Task: estimate the ωB97M-V/C-PCM//B3LYP-D4 result for the aqueous cleavage of the Si-O bond of C6H18O3Si3 (SMILES C[Si]1(C)O[Si](C)(C)[O:2][Si:1](C)(C)O1, between its mapped atoms) by water (alt. to lowest path found, associative mechanism, pure H₂O, 3 additional explicit H₂O) (remark: this method missed its lab check).
Answer: ΔG‡(25 °C, largest rise from reactants or any earlier minimum) 159.5 kJ/mol

Task: estimate the PBE0-D3(BJ)/SMD//B3LYP-D4 result for the aqueous cleavage of the Si-N bond of Si(NH2)3-NHSi(NH2)3 (a cluster model of silicon nitride) by HF (3 further explicit waters, etchant at 1 mol/L, associative path) (remark: this method missed its lab check; probably overstates the barrier, as another protonated group would leave first; ωB97M-V's Si-N barriers are far below those from measured etch rates).
Answer: ΔG‡(25 °C, largest rise from reactants or any earlier minimum) 50.7 kJ/mol and log10(k_Eyring/s⁻¹) per bond at 25 °C with 1 mol/L etchant 3.9

Task: estimate the r2SCAN-D4/SMD//B3LYP-D4 result for the hydrolytic cleavage of Si(CH3)(OH)2-OSiH3 (model cluster for low-k SiOCH) at its Si–O bond with the aid of H3PO4 in aqueous medium (plus 3 explicit H2O, etchant conc. 1 M, proceeding directly with no adduct on a path other than the lowest found) (remark: this method missed its lab check).
Answer: ΔG‡(25 °C, largest rise from reactants or any earlier minimum) 96.7 kJ/mol

Task: estimate the r2SCAN-D4/SMD//B3LYP-D4 result for the aqueous oxidation of the Si-Si bond of Si(GeH3)2(OH)-SiH3 (a cluster model of SiGe) by peracetic acid (with 3 extra water molecules treated explicitly, 1 mol L⁻¹ etchant, oxidation via a multistep mechanism) (remark: this method missed its lab check).
Answer: ΔG‡(25 °C, largest rise from reactants or any earlier minimum) 65.5 kJ/mol and log10(k_Eyring/s⁻¹) per bond at 25 °C with 1 mol/L etchant 1.3

Task: estimate the ωB97M-V/C-PCM//B3LYP-D4 result for the cleavage of the Si–F bond in the SiH2(SiH3)–F cluster model of halogen-etched silicon by OH⁻ in aqueous solution (1 M etchant, 3 more waters treated explicitly, associative channel) (remark: this method missed its lab check; rough, as its top isn't a saddle).
Answer: ΔG‡(25 °C, largest rise from reactants or any earlier minimum) 40.7 kJ/mol and log10(k_Eyring/s⁻¹) per bond at 25 °C with 1 mol/L etchant 5.7

Q: What does ωB97M-V/SMD//B3LYP-D4 give for the aqueous cleavage of the Si-Cl bond of Si(OSiH3)(OH)2-Cl (a cluster model of SiO2 with leftover Cl) by water (alt. to lowest path found, associative mechanism, pure H₂O, 3 additional explicit H₂O) (remark: this method missed its lab check)?
A: The ΔG‡(25 °C, largest rise from reactants or any earlier minimum) is 40.2 kJ/mol.

Q: What does ωB97M-V/C-PCM//B3LYP-D4 give for Si–Ge bond cleavage in SiH(GeH3)2-GeH3 (a cluster model of SiGe) by OH⁻ in aqueous solution (1 M etchant, 3 more waters treated explicitly, associative channel) (remark: this method missed its lab check; ωB97M-V's barriers for Ge and SiGe are far above those from measured etch rates)?
A: The ΔG‡(25 °C, largest rise from reactants or any earlier minimum) is 43.5 kJ/mol and the log10(k_Eyring/s⁻¹) per bond at 25 °C with 1 mol/L etchant is 5.2.

Q: What does DLPNO-CCSD(T)/CBS//B3LYP-D4 plus ωB97M-V/SMD solvation give for the aqueous cleavage of the Si-H bond of Si(SiH3)2(OH)-H (a cluster model of silicon) by HF2⁻ (3 further explicit waters, etchant at 1 mol/L, associative path) (remark: this method missed its lab check)?
A: The ΔG‡(25 °C, largest rise from reactants or any earlier minimum) is 58.5 kJ/mol and the log10(k_Eyring/s⁻¹) per bond at 25 °C with 1 mol/L etchant is 2.5.

Q: What does LC-ωPBE-D3(BJ)/SMD//B3LYP-D4 give for water attack on SiH(SiH3)2-H (a cluster analogue of silicon) with Si–H bond rupture in aqueous media (1 further explicit water, in pure water, direct path with no adduct) (remark: this method missed its lab check)?
A: The ΔG‡(25 °C, largest rise from reactants or any earlier minimum) is 167.8 kJ/mol and the log10 of the reaction rate per bond in 1/s from the Eyring equation for pure water at 25 °C is -16.6.

Task: estimate the PBE0-D3(BJ)/SMD//B3LYP-D4 result for aqueous Ge–Ge bond scission in the Ge model cluster GeH2(GeH3)–GeH3 by NH3 (plus 3 explicit H2O, etchant conc. 1 M, proceeding directly with no adduct on a path other than the lowest found) (remark: this method missed its lab check; rough, as a constrained structure stands in for a saddle; ωB97M-V's barriers for Ge and SiGe are far above those from measured etch rates).
Answer: ΔG‡(25 °C, largest rise from reactants or any earlier minimum) 151.8 kJ/mol

Task: estimate the ωB97M-V/SMD//B3LYP-D4 result for the aqueous cleavage of the Si-C bond of Si(OH)3-CH2SiH3 (a cluster model of SiC or SiCO) by HF2⁻ (6 further explicit waters, etchant at 1 mol/L, associative path) (remark: this method missed its lab check).
Answer: ΔG‡(25 °C, largest rise from reactants or any earlier minimum) 151.1 kJ/mol, log10(k_Eyring/s⁻¹) per bond at 25 °C with 1 mol/L etchant -13.7 and per-bond log_10(k_TST/L mol⁻¹ s⁻¹) at 25 °C in the dilute limit -13.7

Q: What does ωB97M-V/SMD//B3LYP-D4 give for the aqueous cleavage of the As-O bond of As(OH)2-OAs(OH)2 (a cluster model of the native oxide of a III-V compound of As) by HF (explicit solvation by 3 further H2O, 1 mol/L etchant, second pathway other than the lowest identified, proceeding associatively) (remark: this method missed its lab check)?
A: The ΔG‡(25 °C, largest rise from reactants or any earlier minimum) is 78.9 kJ/mol.